Simulation summary

formula	symmetry	functional	shear elastic modulus [GPa]	Young modulus [GPa]	Poisson ratio (ν)	mass density [g/cm3]	bulk modulus [GPa]	AU	experiment
monoclinic GeIrSe	P2_1/c, no. 14	r2SCAN meta-GGA	89.9	224	0.24	10.5	144	0.35	-
orthorhombic CaInAl	Pnma, no. 62	r2SCAN meta-GGA	30.2	75.3	0.24	4.07	48.7	0.14	-
monoclinic Sr3CoIrO6	C2/c, no. 15	r2SCAN+U	53.5	139	0.30	6.80	118	0.52	-
ScNi4Cu	F-43m	r2SCAN meta-GGA	81.7	209	0.28	7.74	158	0.10	-
monoclinic Y(SO4)(OH)	P2_1/c, no. 14	r2SCAN meta-GGA	41.0	103	0.26	3.79	67.4	0.43	-
Rh2FeSi	I4/mmm	r2SCAN meta-GGA	77.5	210	0.35	9.32	239	2.0	-
bcc Hg	-	r2SCAN meta-GGA	3.2	9.2	0.42	12.3	18.7	1.0	Hg (solid, R-3m): Young's modulus 27.4 GPa (83 K), Poisson's ratio 0.364 (83 K), density 14.26 g/cm³ (single crystal, 227 K), bulk modulus 38.2 GPa (isothermal)
triclinic Sr2LaWO6	P-1, no. 2	r2SCAN+U	51.4	136	0.32	6.57	129	0.28	-